When K₂PaSbO₆ in Fm3̄m is calculated with r2SCAN+rVV10, the density is 6.10 g/cm3, the formation energy ΔEcp relative to the most competing phases is -40 meV per atom and the cohesion energy is 5.48 eV per atom.
When Cs₂NiTe₄ in Cmcm is calculated with r2SCAN+rVV10, the density is 4.95 g/cm3 and the cohesion energy is 3.01 eV per atom.
We ran r2SCAN on RbAlO₂ in Fd3̄m and found that its density is 3.71 g/cm3 and its formation energy ΔEcp relative to the most competing phases is -154 meV per atom.
We ran r2SCAN on ScCdAsSe in P3m1 and found that its density is 5.32 g/cm3, its formation energy ΔEcp relative to the most competing phases is 65 meV per atom and its cohesion energy is 3.74 eV per atom.
We ran PBEsol on Li₂MgGeO₄ in C2/m and found that its density is 4.16 g/cm3.
Experiment gives BaMgSi (P4/nmm) a density of 3.76 g/cm³ (anti-PbFCl type, from cell volume, X-ray). When BaMgSi in P4/nmm is calculated with r2SCAN+rVV10, the density is 3.75 g/cm3, the formation energy ΔEcp relative to the most competing phases is -94 meV per atom, the cohesion energy is 3.44 eV per atom and the density of states at the Fermi level is 0.09 per eV per atom.
When ScCuZnP2 in P3m1 is calculated with r2SCAN, the density is 4.82 g/cm3, the formation energy ΔEcp relative to the most competing phases is -22 meV per atom and the cohesion energy is 4.06 eV per atom.
We ran r2SCAN on Ac₂MgHfO₆ in P2₁/c and found that its density is 9.18 g/cm3 and its cohesion energy is 6.83 eV per atom.
When Ti2BC in R-3m is calculated with r2SCAN, the density is 4.59 g/cm3, the formation energy ΔEcp relative to the most competing phases is 46 meV per atom, the cohesion energy is 6.73 eV per atom and the density of states at the Fermi level is 0.35 per eV per atom.
When K3AsSe3 in P213 is calculated with r2SCAN+rVV10, the density is 3.18 g/cm3, the formation energy ΔEcp relative to the most competing phases is -49 meV per atom and the cohesion energy is 3.06 eV per atom.
We ran vdW-DF-cx on Nb₂Sb₃S₄Cl in P6̄m2 and found that its density is 5.53 g/cm3, its formation energy ΔEcp relative to the most competing phases is 53 meV per atom and its density of states at the Fermi level is 0.21 per eV per atom.
We ran r2SCAN on NiCuSn₂ in Pmma and found that its density is 8.42 g/cm3, its formation energy ΔEcp relative to the most competing phases is 5 meV per atom, its cohesion energy is 3.87 eV per atom and its density of states at the Fermi level is 0.42 per eV per atom.
We ran r2SCAN on AgTiO(BO₃) in P6₃ and found that its density is 4.18 g/cm3, its formation energy ΔEcp relative to the most competing phases is 146 meV per atom and its cohesion energy is 5.83 eV per atom.
We ran r2SCAN+rVV10 on KP₂ in P2₁/m (non-spin-polarized) and found that its density is 1.87 g/cm3, its cohesion energy is 3.12 eV per atom and its density of states at the Fermi level is 0.178 per eV per atom.
When Ca3PbSn2 in Cmcm is calculated with r2SCAN, the density is 5.08 g/cm3, the formation energy ΔEcp relative to the most competing phases is 1 meV per atom, the cohesion energy is 3.32 eV per atom and the density of states at the Fermi level is 0.41 per eV per atom.
In experiments on Na2ZrO3 (C2/c), the density is 4 g/cm³. When Na2ZrO3 in C2/m is calculated with r2SCAN+rVV10, the density is 4.18 g/cm3, the formation energy ΔEcp relative to the most competing phases is -173 meV per atom and the cohesion energy is 5.65 eV per atom.
We ran r2SCAN+rVV10 on P₃NS₃ in R3 and found that its density is 2.36 g/cm3 and its cohesion energy is 3.64 eV per atom.
When TlSbP₂Se₆ in P2₁ is calculated with r2SCAN+rVV10, the density is 5.29 g/cm3, the formation energy ΔEcp relative to the most competing phases is -18 meV per atom and the cohesion energy is 3.11 eV per atom.
When Nb₂BAs in R3m is calculated with r2SCAN, the density is 7.58 g/cm3, the cohesion energy is 6.25 eV per atom and the density of states at the Fermi level is 0.145 per eV per atom.
When Re₂AlSi₂ in I4/mmm is calculated with r2SCAN, the density is 11.35 g/cm3, the formation energy ΔEcp relative to the most competing phases is 44 meV per atom, the cohesion energy is 6.01 eV per atom and the density of states at the Fermi level is 0.60 per eV per atom.
We ran r2SCAN+rVV10 on Rb₂Sn₂O₃ in R3̄m and found that its density is 4.78 g/cm3, its formation energy ΔEcp relative to the most competing phases is -53 meV per atom and its cohesion energy is 4.07 eV per atom.
Experimentally, V2O5 (Pmmn) has a density of 3.357 g/cm³ and a cohesive energy of 5.6292 eV per atom (0 K). We ran r2SCAN+rVV10 on V₂O₅ in Pmna and found that its density is 3.55 g/cm3, its formation energy ΔEcp relative to the most competing phases is 39 meV per atom and its cohesion energy is 5.91 eV per atom.
When Sc2ZrS4 in C2/m is calculated with r2SCAN, the density is 3.68 g/cm3, the formation energy ΔEcp relative to the most competing phases is 30 meV per atom, the cohesion energy is 5.72 eV per atom and the density of states at the Fermi level is 0.33 per eV per atom.
When K₄AuIn₁₂Bi₁₀ in I4̄3m is calculated with r2SCAN+rVV10, the density is 6.64 g/cm3, the formation energy ΔEcp relative to the most competing phases is 68 meV per atom, the cohesion energy is 2.55 eV per atom and the density of states at the Fermi level is 0.53 per eV per atom.
We ran r2SCAN+rVV10 on K₂LiAlAs₂ in Pmmn and found that its density is 2.73 g/cm3 and its cohesion energy is 2.89 eV per atom.
We ran r2SCAN on K₂TaSbO₆ in R3̄m and found that its density is 6.31 g/cm3, its formation energy ΔEcp relative to the most competing phases is 25 meV per atom and its cohesion energy is 5.26 eV per atom.
When SrAc₂Te₇ in Cmmm is calculated with r2SCAN+rVV10, the density is 6.75 g/cm3, the formation energy ΔEcp relative to the most competing phases is 63 meV per atom, the cohesion energy is 4.07 eV per atom and the density of states at the Fermi level is 0.18 per eV per atom.
We ran rev-vdW-DF2 on Zr₂S₃Cl in P3m1 and found that its density is 3.91 g/cm3, its formation energy ΔEcp relative to the most competing phases is 95 meV per atom and its density of states at the Fermi level is 0.48 per eV per atom.
We ran r2SCAN on ThMo2B6 in Immm and found that its density is 8.49 g/cm3, its formation energy ΔEcp relative to the most competing phases is 38 meV per atom, its cohesion energy is 6.57 eV per atom and its density of states at the Fermi level is 0.15 per eV per atom.
As measured, Bi2Te2S (R-3m) has a density of 7.3 g/cm³ (tetradymite, natural mineral). When tetradymite (Bi2Te2S) in R-3m is calculated with r2SCAN+D4, the density is 7.26 g/cm3.
We ran r2SCAN on D019 Ti₃In and found that its density is 5.96 g/cm3, its formation energy ΔEcp relative to the most competing phases is 21 meV per atom and its cohesion energy is 4.28 eV per atom.
When Ca₃NH₃ in Pm3̄m is calculated with r2SCAN, the density is 2.01 g/cm3, the formation energy ΔEcp relative to the most competing phases is 65 meV per atom and the cohesion energy is 3.34 eV per atom.